First-principles data

| formula | space group | system | theory | remark | result | expt. |
|---|---|---|---|---|---|---|
| wurtz-kesterite Ag2ZnSiS4 | - | temperature: 300 | Boltzmann equation in PET-MAD, on a structure that the potential relaxed and DFT didn't | - | average lattice thermal conductivity at room temperature from the Boltzmann transport equation with a machine-learned potential 0.40 W/m-K; κ_ph at room temperature along the most thermally conductive direction, from the BTE using a machine learning potential (MLP) 0.45 W/m-K; smallest principal value of the MLIP-based BTE lattice thermal conductivity tensor at room temperature 0.34 W/m-K; κ_L anisotropy (max/min) at room temperature from the phonon BTE with an ML potential 1.34; average lattice thermal conductivity without isotope scattering at room temperature from the Boltzmann transport equation with a machine-learned interatomic potential 0.41 W/m-K; MLIP-BTE average phonon linewidth normalized by frequency at room temperature 6.68 % | - |
| orthorhombic YMoO3 | Pnma | - | r2SCAN+U | without LO-TO splitting | highest optical phonon frequency at Γ 676 cm⁻¹ | - |
| Ca3ZnTe4 | P-43m | - | r2SCAN+rVV10 | - | bulk elastic modulus 32 GPa | - |
| zinc blende AlN | - | - | DD-r2SCANH | - | minimum direct energy gap less the fundamental gap with the dielectric-dependent hybrid DD-r²SCANH 1.03 eV | - |
| orthorhombic Ca2Si | - | - | HSE06 | - | κ_L along a at room temperature (HSE06, BTE) 2.26 W/m-K; κ_ph,b (300 K, HSE06 BTE) 2.51 W/m-K; lattice thermal conductivity along the c axis at room temperature (BTE, HSE06) 2.49 W/m-K; phonon mean free path at 50% cumulative lattice thermal conductivity at room temperature (BTE, HSE06) 12.3 nm; mean phonon thermal conductivity κ_ph at room temperature for isotopically pure material (Boltzmann transport, HSE06) 2.44 W/m-K; 4ph share of heat-carrying phonon scattering at room temperature in HSE06 6.9 % | - |
| rhombohedral MoF3 | R-3c | - | r2SCAN+U | - | density 4.48 g cm⁻³; energy above the lowest-energy combination of other phases -287 meV atom⁻¹ | density 4.64 g/cm³ |
| cubic ordered Ba0.5Sr0.5Hf0.5Zr0.5O3 | F-43m | - | r2SCAN | - | clamped-ion permittivity ε_∞ computed with the r2SCAN functional 4.28 | - |
| monoclinic BaBiSb | P21/m | wavelength: 1550, thickness: 10 | r2SCAN | - | planar-surface α_s 55 %; daylight transmittance at a film thickness of 10 nm 26 %; hyperbolic bandwidth 0.00 eV; polarization contrast in reflectance at 1550 nm 12 points | - |